DFT results

The reaction Si-H* + Hf(MeCp)2Me2 → Si-Me* + HfH(MeCp)2Me (Hf(MeCp)2Me2 = dimethylbis(methylcyclopentadienyl)hafnium) on Si(100)-2×1:H, with a single H on every dimer atom (1.18 nm² cell) was studied in HSE06-D3(BJ)//r²SCAN+rVV10 (remark: r2SCAN+rVV10 missed its lab check on barriers), where its E_TS relative to the separated reactants equals 0.31 eV. perovskite-type SrTiO₃ ((110) film at +2% biaxial strain, space group Cc, pseudocubic axes a ≤ b, single domain at 0 K and fixed strain) was studied in GGA-PBEsol (remark: the same calculation in r2SCAN+rVV10 missed its lab check; the cell is polar, so this may be a frozen ferroelectric's response; omits the quantum motion that keeps real SrTiO3 non-polar), where its average static dielectric constant equals 98.1, its out-of-plane static dielectric constant equals 98.9, its static dielectric tensor component ε_aa equals 104, its static κ along the b axis equals 104 and its c-axis static dielectric constant equals 86.8. Within detailed balance with unit sticking on optB88-vdW//rev-vdW-DF2, cyclo[CH(CH3)CH2CH2CH2CH2] adsorbed on Sc/Si-terminated ScSi(010) (axes c < a < b) (remark: the same calculation in rev-vdW-DF2 missed its lab check on binding energies) is found to have a log₁₀ of the desorption rate coefficient in s⁻¹ at 200 °C of 9.9, a log₁₀ of the desorption rate coefficient in s⁻¹ at 300 °C of 11.1 and a log₁₀ of the desorption rate coefficient in s⁻¹ at 400 °C of 11.9. Within r²SCAN+rVV10, one Kr atom in low-k organosilicate glass (SiCOH) with a 2:3 CH3:Si ratio (Si₂₇C₁₈O₄₅H₅₄ supercell) (at one cell's lowest site, centred 2.87 Å from the nearest atom of the undisturbed glass, closest contact Kr to H 2.97 Å, at rest) (remark: the glass is a bond-switching model) is found to have a highest harmonic frequency from the guest-only partial Hessian of 50 cm⁻¹, a 2nd highest harmonic vibrational wavenumber of the guest in the rigid glass of 40 cm⁻¹ and a 3rd largest harmonic wavenumber of the guest species with the host immobilized of 20 cm⁻¹. Within r²SCAN+rVV10, the reaction Te (adatom) + Si (top layer) → Te (top layer) + Si (adatom) (an adatom's exchange into the top layer) on clean Si(001)-(2×1) under −1.5% biaxial strain (2.29 nm² cell) (remark: not checked against measurements) is found to have a reaction energy, E(products) − E(reactants) of 0.80 eV. Within r²SCAN+rVV10, an isolated Mo adatom on Cu(111) with 25% Au in the top layer (remark: the added element's arrangement is assumed) is found to have a ΔE_ex (exchange with a surface atom) of -0.164 eV. Decohesion between adjacent (100) planes in lead sulfide (No. 225) (cut between atomic planes 2.99 Å apart, with Pb and S outermost on both sides) was studied in r²SCAN (remark: not checked against measurements; may depend on the slab's thickness), where its relaxed W_sep (1×1 cell, total for the two surfaces) equals 0.462 J m-2. Al on Ru's site at the top of the slip by [001] on (110) in RuAl (Pm-3m) was studied in RPBE on r²SCAN geometries (remark: not checked against measurements; the straight path's top, though a path that relaxes sideways is lower), where its segregation energy at the site closest to the fault plane (negative = bound) equals 0.122 eV and its segregation energy at the lowest-energy site near the fault (negative = bound) equals -0.012 eV. Within rev-vdW-DF2, the reaction CHCHO* → HCO* + CH* on Mo(110) (remark: not checked against measurements) is found to have a reaction energy E_rxn, non-interacting separate adsorbates of -0.55 eV. Nb3P (P42/n) was studied in RPBE//rev-vdW-DF2 (remark: not checked against measurements), where its ΔH_f(298 K) from Nb(s) and P(s, black), harmonic approximation equals -0.659 eV atom⁻¹. Within LC-ωPBE-D3(BJ)/SMD//B3LYP-D4, the aqueous cleavage of the Si-Si bond of SiH3-SiH3 (a cluster model of silicon) by HO2⁻ (keeping its O-O bond) (3 further explicit waters, etchant at 1 mol/L, associative path) (remark: this method missed its lab check; no saddle was found, so a constrained structure stands in for it) is found to have a Gibbs energy change from the separated reactants to transition state 2 (Si–Si bond scission) at 25 °C of 73.1 kJ mol⁻¹. Within scalar-relativistic CCSD(T), the Y–Zr pair (neutral atoms, isolated) (lowest electronic state found, relative to the separate atoms) (remark: not checked against measurements) is found to have an interaction potential at an internuclear distance of 1.6 Å of 14.67 eV, an interaction potential at an internuclear distance of 1.8 Å of 4.632 eV, an interaction potential at an internuclear distance of 2 Å of 0.608 eV, an interaction potential at an internuclear distance of 2.2 Å of -1.028 eV and an interaction potential at an internuclear distance of 2.4 Å of -1.093 eV. the reaction AlH(N(CH3)2)2* → AlH(N(CH3)2)* + N(CH3)2* on Al-terminated γ-TiAl(110) was studied in rev-vdW-DF2 (remark: this method puts whole depositions too far uphill), where its reaction energy E_rxn, non-interacting separate adsorbates equals 0.33 eV. S replacing Si (S_Si) in 4H-silicon carbide (No. 186) (on the quasi-cubic site of Si, net spin 1 μB at charge -1 and 0 μB at charge -2) was studied in DD-r²SCAN (remark: such values missed their lab check), where its reorganisation energy λ for q = -1, starting at the q = -2 equilibrium geometry equals 0.44 eV, its Huang–Rhys S of the final charge state -1 after a vertical transition at the geometry of charge state -2 equals 7.7, its 1D effective phonon energy ħΩ, charge -1, -1/-2 CCD equals 51 meV, its reorganisation energy λ for q = -2, starting at the q = -1 equilibrium geometry equals 0.41 eV, its Huang–Rhys S of the final charge state -2 after a vertical transition at the geometry of charge state -1 equals 6.8 and its 1D effective phonon energy ħΩ, charge -2, -1/-2 CCD equals 53 meV. An In atom (bonded to 5 O; to 6 O without the defect; 2.22 Å from the defect) at an O vacancy (charge +2; the missing O was bonded to 4 In; nearest metals In at 2.1 Å, In at 2.2 Å, In at 2.4 Å, In at 2.8 Å and In at 3.6 Å) in amorphous In-Zn oxide (In:Zn = 5:1) was studied in r²SCAN (remark: such values missed their lab check, which had only other elements; a learned potential made the glass; the sign means little, as η is near 1), where its ¹¹⁵In NQCC (C_Q) equals -236 MHz and its EFG tensor asymmetry equals 0.95. Within ωB97M-V/SMD//B3LYP-D4, HO₂⁻-mediated Ge–H bond oxidation of the SiGe model cluster Ge(SiH₃)₂(OH)–H in aqueous solution (3 further explicit waters, etchant at 1 mol/L, multistep oxidation) (remark: this method missed its lab check) is found to have an electronic complexation energy (reactant complex minus separated reactants) of -30.1 kJ mol⁻¹, an electronic energy of the intermediate adduct with respect to the isolated reactants of -41.8 kJ mol⁻¹ and a ΔE_el(separated reactants → product complex) of -420.1 kJ mol⁻¹. a Si dangling bond (backed by two N and one O) with added O near the interface of Si4O5N2 on Si(001) (1.9 Å into the amorphous Si4O5N2 from interface 1) was studied in r²SCAN (remark: one site in one model; the site was built around H, so may be tight; a lower structure may be missing; the passivant also bonds to other atoms; not checked against measurements), where its binding energy E_b referenced to an isolated O atom, positive for a bound state, with the defect charge unchanged at -1 equals 7.95 eV, its oxygen binding energy referenced to the free atom for a Fermi level at the silicon valence band edge (positive when bound) equals 5.91 eV, its BE relative to gas-phase atomic O (E_F = (E_C + E_V)/2 of Si, positive = favorable binding) equals 6.66 eV and its BE relative to gas-phase atomic O (E_C − E_F = 0 in Si, positive = favorable binding) equals 7.35 eV. Within rev-vdW-DF2, CH2N(CH)CH2 adsorbed on Pt(111) is found to have a nearest-neighbour C_ads–Pt_surf distance of 2.01 Å, a longest intra-adsorbate C-H bond length of 1.10 Å and a longest intra-adsorbate C-N bond length of 1.47 Å. the reaction Ti(C6H6)2(g) + 3 AlH3(N(CH3)3)(g) → Al3Ti(s) + C6H6(g) + 3 N(CH3)3(g) + 9/4 C2H4(g) + 3/2 CH4(g) was studied in rev-vdW-DF2 (remark: this method missed its lab check, putting depositions too far uphill), where its reaction energy (electronic) equals -2.50 eV, its Δ_rG at 200 °C, p_i = 1 bar for every gas equals -4.55 eV, its Δ_rG at 300 °C, p_i = 1 bar for every gas equals -5.08 eV and its Δ_rG at 400 °C, p_i = 1 bar for every gas equals -5.59 eV. cyclic C(CH₂)CHCHCHCH adsorbed on the Ir(211) surface was studied in RPBE//rev-vdW-DF2 (remark: the same calculation in rev-vdW-DF2 missed its lab check on binding energies), where its harmonic Gibbs free energy of adsorption at 10 Pa and 200 °C equals -1.02 eV, its harmonic Gibbs free energy of adsorption at 10 Pa and 300 °C equals -0.72 eV and its harmonic Gibbs free energy of adsorption at 10 Pa and 400 °C equals -0.43 eV. Within rev-vdW-DF2, SiH₂I on (131)-oriented C54 TiSi₂ with a mixed Si/Ti terminating layer (crystal axes chosen so that a < b < c) (remark: this method missed its lab check) is found to have a ΔE_f (vs. SiH₄(g), HI(g), H₂(g)) of -2.64 eV. Within r²SCAN, Rh replacing Al (Rh_Al) in sapphire (alumina) (in its lowest form at each charge) (remark: the supercell may bias an open shell's anisotropy; not checked against measurements) is found to have a sensitivity of the defect formation energy to biaxial tensile strain in the (001) plane, charge state -1, electron chemical potential at the VBM of -325 meV/%, a minimum ∂E_form/∂ε over orientations, uniaxial tension along [100] with lateral relaxation, charge state -1, Fermi level at E_v of -142 meV/% and a maximum strain derivative of the defect formation energy over orientations, uniaxial tension along [100], charge state -1, Fermi level at the VBM of -86 meV/%. Within r²SCAN+rVV10, one Ar atom in amorphous hydrogenated carbon (a-C:H) containing 36 at.% hydrogen (C₉₆H₅₄ model) (at one cell's lowest site, centred 2.35 Å from the nearest atom of the undisturbed glass, closest contact Ar to H 2.44 Å, at rest) (remark: the glass is a bond-switching model) is found to have a Bader atomic charge Q(Ar) of -0.02 e, a maximum atomic displacement of the glass of 0.21 Å and an energy cost of deforming the glass of 0.08 eV. Within DFT-LDA, wurtzite-type Al₀.₇₅Sc₀.₂₅N containing O at 6.25% of anion sites and charge-balancing cation vacancies at 2.08% of cation sites ((0001) film at 0% biaxial strain, one quasi-random Al35Sc12N45O3 cell, single domain) (remark: not checked against measurements) is found to have a piezoelectric tensor component e33 of 2.26 C/m², a piezoelectric tensor component e31 of -0.72 C/m², a piezoelectric tensor component e15 of -0.29 C/m² and an e31,eff of a substrate-clamped thin film of -1.94 C/m². the gas-phase dissociative ionization e⁻ + Hmmp → CH3OCHC(CH3)2OH⁺ + H + 2 e⁻ (parent molecule: 1-methoxy-2-methyl-2-propanol) was studied in PBE0-D3(BJ)//ωB97X-D3(BJ), where its 0 K thermochemical threshold energy equals 10.27 eV. Within CCSD(T)//ωB97X-D3(BJ), the gas-phase electron-impact dissociative ionization B₂(OH)₄ + e⁻ → HOB(OH)B(O)OH⁺ (rearranged) + H + 2e⁻ (parent molecule: tetrahydroxydiboron) (remark: not checked against measurements) is found to have a 0 K thermochemical threshold energy of 9.54 eV. An N atom (bonded to 2 C and Mo; N-C 1.46 Å, N-Mo 1.96 Å) of intact adsorbed Mo(NMe2)4 on Ru(0001)-(2×2) with 0.25 ML of O in hcp sites (coverage 0.99 per nm²) was studied in PBEsol ΔSCF on r²SCAN+rVV10 geometries (remark: its lab check passed, but had no case like this; partly dissociated, with a bond stretched by over 18%), where its N 1s core-electron binding energy (CEBE) from E_F on a scale anchored to one measured line equals 398.33 eV. Within transition-state theory on RPBE//r²SCAN+rVV10, the reaction C (adatom) + Si (top layer) → C (top layer) + Si (adatom) (an adatom's exchange into the top layer) on clean Si0.5Ge0.5(001)-2×1, strained to the lattice of Si (−2.0%) (2.36 nm² cell) (remark: not checked against measurements; one random arrangement of the alloy) is found to have a decadic logarithm of the kinetic constant for passing over the barrier, k in s⁻¹, at 400 °C of 6.1, a decadic logarithm of the kinetic constant for passing over the barrier, k in s⁻¹, at 600 °C of 7.7, a decadic logarithm of the kinetic constant for passing over the barrier, k in s⁻¹, at 800 °C of 8.7 and a decadic logarithm of the kinetic constant for passing over the barrier, k in s⁻¹, at 1000 °C of 9.4. an isolated pair of neutral I and Hg atoms (lowest electronic state found, classical scattering by the repulsive part of the potential, Hg striking I at rest, by laboratory energy) was studied in scalar-relativistic r²SCAN (remark: not checked against measurements), where its nuclear stopping cross-section ε_n at an incident energy of 258 eV equals 731 eV Å², its nuclear stopping cross-section ε_n at an incident energy of 774 eV equals 1450 eV Å², its nuclear stopping cross-section ε_n at an incident energy of 2581 eV equals 2830 eV Å² and its nuclear stopping cross-section ε_n at an incident energy of 7742 eV equals 4740 eV Å². Within ωB97M-V//ωB97X-D3(BJ), gaseous FNO2 (name: nitryl fluoride) is found to have an E⁺(R_cation) − E⁺(R_neutral) for a cation made of weakly interacting fragments of -1.60 eV. The reaction O-H* + Ru(EtCp)(NC4H4) → O-Ru(NC4H4)* + EtCpH (Ru(EtCp)(NC4H4) = (ethylcyclopentadienyl)(pyrrolyl)ruthenium) on TiN(111) terminated by a full O overlayer where the next N plane would sit, with one H per three O (0.93 nm² cell, gas at 10 Pa) was studied in transition-state theory on optB88-vdW//r²SCAN+rVV10 (remark: r2SCAN+rVV10 missed its lab check on sticking probabilities; the path was followed in a higher electronic state; with estimated vibrations), where its log10 of the site-normalised net rate (s⁻¹) at 150 °C, parallel reactions not considered equals -14.2, its log10 of the site-normalised net rate (s⁻¹) at 250 °C, parallel reactions not considered equals -10.0, its log10 of the site-normalised net rate (s⁻¹) at 350 °C, parallel reactions not considered equals -8.5 and its log10 of the site-normalised net rate (s⁻¹) at 450 °C, parallel reactions not considered equals -7.5. Within RPBE//r²SCAN+rVV10, the reaction Cu(hfac)* + H* (on O) → Cu vacancy holding 1 H + Cu(hfac)(g) at a top Cu atom (originally bonded to 1 O) on unpassivated Cu₂O(111) surface (1.24 nm² cell) (remark: not checked against measurements; its electronic state is in doubt) is found to have an E_des of the etch product of 0.93 eV.